We ran r2SCAN on HSE06 geometries on a Sr-for-Hf substitution next to a C-for-O substitution in m-hafnia (charge -1, spin 1/2, on the O site with 3 Hf at a mean 2.08 Å, about C1 symmetry, nucleus: Hf with 7 O at 2.05 to 2.21 Å, 3.04 Å from the atom with the most spin) (remark: the isotropic part lacks core polarization) and found that its A_iso(¹⁷⁷Hf) is 8.21 MHz and its ¹⁷⁷Hf dipolar HFC A_dip (A∥ = A_iso + 2A_dip) is 0.85 MHz.
We ran r2SCAN on HSE06 geometries on a N-for-O substitution next to a Mg-for-Hf substitution in ordered Hf0.5Zr0.5O2 (space group #7) (polar orthorhombic phase, Hf and Zr in alternate (001) planes, charge +2, spin 1/2, on the O site with 2 Hf and 1 Zr at a mean 2.11 Å, about C1 symmetry, nucleus: Hf with 6 O at 2.06 to 2.24 Å and 1 N at 2.31 Å, 2.31 Å from the atom with the most spin) (remark: the isotropic part lacks core polarization) and found that its A_iso(¹⁷⁷Hf) is -10.7 MHz and its ¹⁷⁷Hf dipolar HFC A_dip (A∥ = A_iso + 2A_dip) is 0.87 MHz.